First-principles data

Sc<sub>2</sub>O(11-20) (P-3m1, no. 164), 8.0 Å film by HSE → D(E) averaged from about 0.2 eV below to about 0.2 eV above E<sub>F</sub> 0.522 states/eV per atom